Compound; System; Theory; Remark; Result
bare WC(0001), ending in W; "surface W atom (bonded to 3 C; level with the surface's top heavy atom; one of 12 alike)"; r2SCAN ΔSCF on r2SCAN+rVV10 geometries; "its lab check passed, but had no case like this; the slab is probably too thin, so it may be 0.4 eV off"; "W 4f7/2 core-level shift with respect to the substrate line -0.07 eV; initial-state component of the W 4f7/2 binding energy shift with respect to the substrate line 0.21 eV; relaxation contribution to the W 4f7/2 chemical shift with respect to the substrate peak -0.28 eV"
clean (111) surface of rhodium; "W atom (in Cl5W; bonded to 5 Cl, and to 3 Rh of the surface) of reacted WCl6 (split into Cl5W (on Rh) and Cl (on Rh)), surface concentration Γ = 1.01 nm⁻²"; r2SCAN ΔSCF on r2SCAN+rVV10 geometries; "not checked against measurements; other products may be lower; less sure for a transition metal in a compound"; "XPS chemical shift of W 4f7/2 vs. W bonded to 6 Cl in WCl6(g) (adsorbate-free surface work function added) -5.68 eV; initial-state component of the W 4f7/2 XPS chemical shift with respect to W coordinated by 6 Cl in gaseous WCl6, after addition of the adsorbate-free substrate's work function -2.47 eV; screening contribution to the W 4f7/2 binding energy shift with respect to W bound to 6 Cl in gaseous WCl6, with the work function of the adsorbate-free surface added -3.21 eV"
α-cristobalite SiO2(101) slab with single (Q3) silanols at a coverage of 4.9 nm⁻²; "W atom (in C8H19N2OW; bonded to 2 N and O, and to O of the surface) of the adsorbed product of the step O-W(NtBu)2(NMe2)* + H2O → O-W(NtBu)2(OH)* + HNMe2 (earlier: W(NtBu)2(NMe2)2 binds at O-H and loses NMe2 as HNMe2), surface concentration Γ = 0.61 nm⁻²"; HSE06 ΔSCF on r2SCAN+rVV10 geometries; "not checked against measurements; the product may have lower forms; less sure for a transition metal in a compound"; core-level W 4f7/2 binding-energy shift (relative to W bonded to 4 N in gaseous W(NtBu)2(NMe2)2) 1.23 eV
Ir(111) slab with a p(2×2) array of O adatoms in threefold fcc positions (¼ monolayer); W atom (bonded to 6 F, and to O of the surface) of intact adsorbed WF6, surface concentration Γ = 0.98 nm⁻²; PBEsol ΔSCF on r2SCAN+rVV10 geometries; "not checked against measurements; partly dissociated, with a bond stretched by over 18%; a bond of the surface opens; less sure for a transition metal in a compound"; XPS chemical shift of W 4f7/2 vs. W bonded to 6 F in WF6(g) (adsorbate-free surface work function added) -5.00 eV